HfTa$_{2}$Nb$_{2}$ (#166)
functional: BEEF-vdW
remark: doubtful: it includes the strain energy of another functional's geometry
formation energy per atom: 0.04 eV/atom

In3Te (Pnma), (001) surface, 6.5 Å film
functional: HSE06
DOS near E$_{F}$ (about ±0.2 eV): 0.313 states/eV per atom

Pt2Pd8Bi (C2/m)
functional: PBEsol
remark: without LO-TO splitting
maximum zone-center phonon frequency (no LO-TO splitting): 198 cm-1

Co3Si (P63/mmc), Ge substituting for Si, 1 in 6
functional: rev-vdW-DF2
DOS near E$_{F}$ (about ±0.4 eV): 1.351 states/eV per atom

AuNiSb (#216), (110) surface, t$_{film}$ = 6.4 Å
functional: MACE-MPA-0 (machine-learned potential)
surface energy γ: 0.70 J m-2

MoPt$_{3}$Ni$_{3}$ (#176), (0001) surface, t$_{film}$ = 10.7 Å
functional: EAM (force field)
surface energy γ: 2.20 J m-2

TaPd$_{9}$Ga$_{2}$ (#123)
functional: HSE06
DOS near E$_{F}$ (about ±0.4 eV): 0.260 states/eV per atom

Cs2CaClI3 (Immm), (010) surface, 15.1 Å film
functional: PBEsol
ionization potential (IP): 5.52 eV